First-principles data

* Ge vacancy near the pseudomorphic Si₀.₅Ge₀.₅/Si(001) interface, 7.8 Å into the Si0.5Ge0.5 from interface 1, at a site bonded to 2 Ge + 2 Si: HISS (remark: one site in one model; shallow levels aren't counted; a nearby site is lower; a lower state of another sort isn't counted) stable charge state at the VBM of Si₀.₅Ge₀.₅ 0.00 e, q(EF = E_CBM), Si₀.₅Ge₀.₅ -2 e